Crystal & Symmetry & Case & Theory & Remark & Isotropic ¹³C hyperfine coupling constant [MHz] & Dipolar ¹³C hyperfine coupling constant T (A∥ = a_iso + 2T) [MHz] & Local spin population from Voronoi analysis [electrons] \\
\hline
4H-SiC & P63mc & Ga on Si's site next to interstitial H, 4H polytype, charge -1, spin 1/2, on the quasi-cubic site of Si, about Cs symmetry, nucleus: C with 4 Si at 1.88 to 1.91 Å, 2.3 Å from the atom with the most spin & DD-PBE0 on HSE06 geometries & this charge is never the stable one & 18.2 & 4.13 & 0.037 \\